DFT results

[r²SCAN] La4InTe3 [I4/mmm], (100) surface, 6.4 Å film: mean distance to the nearest neighbour = 3.220 Å, distance between the film's outermost nuclei = 3.781 Å, shortest distance between two atoms = 3.103 Å
[r²SCAN] rhombohedral Au2 Ni3 Sn2 [#166], (0001) surface, 13.5 Å thick film: mean distance to the nearest neighbour = 2.555 Å, distance between the film's outermost nuclei = 11.79 Å, shortest distance between two atoms = 2.496 Å
[r²SCAN] monoclinic Ag1 Sb1 Se3 [#12], (100) surface, 13.6 Å thick film: mean distance to the nearest neighbour = 2.632 Å, distance between the film's outermost nuclei = 11.98 Å, shortest distance between two atoms = 2.295 Å
[r²SCAN] tetragonal Al1 Sc1 Ti1 Zr1 [#129], (100) surface, 8.3 Å thick film: mean distance to the nearest neighbour = 2.853 Å, distance between the film's outermost nuclei = 6.779 Å, shortest distance between two atoms = 2.714 Å
[r²SCAN+D3(BJ)] orthorhombic Te5 Ti1 [#63], nanosheet, layer number N = 1: mean distance to the nearest neighbour = 2.827 Å, height between the outermost atoms = 5.035 Å, lattice constant a = 3.891 Å, lattice constant b = 13.71 Å
[r²SCAN] monoclinic F5 Sn1 W1 [#15], (100) surface, 8.4 Å thick film: mean distance to the nearest neighbour = 1.996 Å, distance between the film's outermost nuclei = 7.127 Å
[r²SCAN] orthorhombic Mo8 Ta1 Ti3 [#71], (001) surface, 9.5 Å thick film: mean distance to the nearest neighbour = 2.594 Å, distance between the film's outermost nuclei = 7.948 Å, shortest distance between two atoms = 2.444 Å
[PBEsol] LaRhSb2, (100) film, about 13 Å thick (on the ordered crystal's own axes), with Lu for the outermost La: mean distance to the nearest neighbour = 2.802 Å, height between the outermost atoms = 11.41 Å, distance from a replaced site to the nearest atom of the rest of the film = 2.892 Å
[r²SCAN] tetragonal As2 Ga4 N1 Sb1 [#121], (100) surface, 11.0 Å thick film: mean distance to the nearest neighbour = 2.206 Å, distance between the film's outermost nuclei = 9.107 Å, shortest distance between two atoms = 1.981 Å
[r²SCAN] tetragonal Cr1 V7 [#139], (100) surface, 4.2 Å thick film: mean distance to the nearest neighbour = 2.362 Å, distance between the film's outermost nuclei = 2.208 Å, shortest distance between two atoms = 2.262 Å
[r²SCAN] trigonal Hg2 Se3 Zn1 [#156], (11-20) surface, 6.3 Å thick film: mean distance to the nearest neighbour = 2.515 Å, distance between the film's outermost nuclei = 4.767 Å, shortest distance between two atoms = 2.393 Å
[r²SCAN] tetragonal Ca1 Si2 Zn2 [#139], (100) surface, 4.2 Å thick film: mean distance to the nearest neighbour = 2.538 Å, distance between the film's outermost nuclei = 2.095 Å, shortest distance between two atoms = 2.379 Å
[r²SCAN+D3(BJ)] Hf2VSnSe8 [P2/m], sheet, 2 layers (remark: not the ground state): mean distance to the nearest neighbour = 2.565 Å, height between the outermost atoms = 9.474 Å, mean spacing of the layers = 6.149 Å
[r²SCAN] rhombohedral Cu1 Rh3 [#166], (11-20) surface, 13.3 Å thick film: mean distance to the nearest neighbour = 2.578 Å, distance between the film's outermost nuclei = 11.84 Å, shortest distance between two atoms = 2.500 Å
[r²SCAN] trigonal Ge1 Mg1 Sb2 [#156], (11-20) surface, 4.4 Å thick film: mean distance to the nearest neighbour = 2.598 Å, distance between the film's outermost nuclei = 3.339 Å, shortest distance between two atoms = 2.538 Å
[r²SCAN] monoclinic C1 Te2 Y4 [#12], (001) surface, 14.6 Å thick film: mean distance to the nearest neighbour = 2.631 Å, distance between the film's outermost nuclei = 12.16 Å, shortest distance between two atoms = 2.327 Å
[PBEsol] PdCu8, (100) film, about 12 Å thick ({110} on the underlying cubic axes), with Zn for the outermost Cu: mean distance to the nearest neighbour = 2.497 Å, height between the outermost atoms = 10.18 Å, distance from a replaced site to the nearest atom of the rest of the film = 2.517 Å
[PBEsol] EuF3 [Pnma], (010) surface, 10.5 Å film: mean distance to the nearest neighbour = 2.312 Å, distance between the film's outermost nuclei = 9.553 Å, shortest distance between two atoms = 2.269 Å
[r²SCAN] hexagonal ordered ZrZnGa0.5Al0.5 [#187], (11-20) surface, 6.4 Å thick film: mean distance to the nearest neighbour = 2.654 Å, distance between the film's outermost nuclei = 4.595 Å, shortest distance between two atoms = 2.514 Å
[r²SCAN] hexagonal Cr1 Ru3 [#194], (0001) surface, 10.6 Å thick film (remark: doubtful): mean distance to the nearest neighbour = 2.587 Å, distance between the film's outermost nuclei = 8.628 Å, shortest distance between two atoms = 2.534 Å
[HSE06] hexagonal Cu1 K1 Te1 [#187], (11-20) surface, 15.4 Å thick film: mean distance to the nearest neighbour = 2.824 Å, distance between the film's outermost nuclei = 13.72 Å, shortest distance between two atoms = 2.430 Å
[HSE06] rhombohedral Cd1 Cs2 K2 P2 [#166], (11-20) surface, 11.5 Å thick film: mean distance to the nearest neighbour = 2.960 Å, distance between the film's outermost nuclei = 9.190 Å, shortest distance between two atoms = 2.403 Å
[r²SCAN] rhombohedral Ge1 Ni1 Sr2 [#160], (11-20) surface, 8.4 Å thick film: mean distance to the nearest neighbour = 2.681 Å, distance between the film's outermost nuclei = 6.389 Å, shortest distance between two atoms = 2.311 Å
[r²SCAN] Ag3PSe4 [Pmn21], (100) surface, 7.8 Å film: mean distance to the nearest neighbour = 2.356 Å, distance between the film's outermost nuclei = 7.480 Å, shortest distance between two atoms = 2.184 Å